Calculated properties

clean Co(0001) surface, surface Co atom (bonded to 9 Co, and to Cl of the adsorbate; 0.1 Å above the adsorbate-free surface's top heavy atom; one of 6 alike) beside reacted AlCl3 (split into AlCl (on Co) and 2 × Cl (on Co)), coverage 1.19 per nm²
functional: RPBE ΔSCF on r2SCAN+rVV10 geometries
remark: its lab check passed, but had no case like this; its calibration, in a metal, may not carry over; other products may be lower; about the mean of a spin-split line
core-level Co 2p3/2 binding energy (from the Fermi level, calibrated to one measured line): 778.12 eV

clean CoSi2(111) surface with Si–Co–Si trilayer termination, surface Co atom (bonded to 7 Si, and to C of the adsorbate; 0.7 Å below the adsorbate-free surface's top heavy atom) beside intact adsorbed CO2, coverage 0.91 per nm²
functional: RPBE ΔSCF on r2SCAN+rVV10 geometries
remark: its lab check passed, but had no case like this; its calibration, in a metal, may not carry over
core-level Co 2p3/2 binding energy (from the Fermi level, calibrated to one measured line): 778.93 eV